First-principles data

the P42/mnm TiO2 (100)/Fm-3m KBr (100) interface was studied in r2SCAN+rVV10 with HSE06 band edges, where its valence band discontinuity ΔEv (positive if higher in TiO2) equals -0.878 eV and its conduction band discontinuity ΔEc (positive if higher in TiO2) equals -3.02 eV.

Within r2SCAN+rVV10, R-3c RhF3 (10-14)/R-3c AlF3 (10-14) is found to have an interface separation energy of 2.96 J/m², a shortest interatomic distance across the interface of 1.82 angstrom and an interface dipole of -0.950 eV.

I41/amd YPO4 (110)/Fd-3m CoCr2O4 (111) was studied in r2SCAN+rVV10, where its interface separation energy equals 1.17 J/m², its shortest interatomic distance across the interface equals 1.93 angstrom and its interface dipole equals 0.171 eV.

the Fm-3m BaO (100)/Ia-3 Sc2O3 (110) interface was studied in r2SCAN+rVV10 with HSE06 band edges, where its valence band discontinuity ΔEv (positive if higher in BaO) equals 0.639 eV and its conduction band discontinuity ΔEc (positive if higher in BaO) equals -1.82 eV.

Experimentally, NiSi2 on Si has a Schottky barrier for electrons of 0.66 eV (n-type Si, polycrystalline silicide, same on (111) and (100)) and a Schottky barrier for holes of 0.43 eV (p-type). Within r2SCAN with HSE06 band edges, NiSi2 on Si (001) is found to have a Schottky barrier Φn of 0.265 eV and a Schottky barrier Φp of 0.854 eV.

Ta3V on amorphous HfO2 was studied in r2SCAN meta-GGA (remark: a learned potential made the glass; this method failed a lab check: effective work function on HfO₂), where its gate electrode EWF equals 3.61 eV.

Within r2SCAN+rVV10, Cmcm ZrSi2 (010)/Aea2 Si2CN4 (100) is found to have a shortest interatomic distance across the interface of 2.11 angstrom and an interface dipole of -1.15 eV.

Cmcm CrB (010)/P21/m ZrTe3 (001) was studied in r2SCAN+rVV10, where its interface separation energy equals 1.87 J/m², its shortest interatomic distance across the interface equals 2.62 angstrom and its work function of CrB minus that of ZrTe3 equals -0.750 eV.

Fm-3m Al (100)/Fm-3m SnF3 (100) was studied in r2SCAN+rVV10, where its shortest interatomic distance across the interface equals 1.84 angstrom and its interface dipole equals -0.514 eV.

the Sb impurity in Cu at T = 850 K was studied in r2SCAN meta-GGA, where its ΔG_seg at grain boundaries equals -0.685 eV, its segregation energy at the most favorable site equals -1.09 eV and its solute-induced volume change ΔV per solute atom equals 11.6 Å^3.

Within r2SCAN+rVV10, Cmcm ZrSi2 (010)/Ia-3 In2O3 (100) is found to have a shortest interatomic distance across the interface of 1.76 angstrom.

Within HSE06+SOC, the InP–In0.125Al0.875As0.4375Sb0.5625 heterointerface on a (001) InP substrate is found to have a conduction band discontinuity ΔEc (positive if higher in In0.125Al0.875As0.4375Sb0.5625) of 0.642 eV, a valence band discontinuity ΔEv (positive if higher in InP) of -0.623 eV, a calculated energy gap of InP of 1.38 eV and a calculated energy gap of In0.125Al0.875As0.4375Sb0.5625 of 1.40 eV.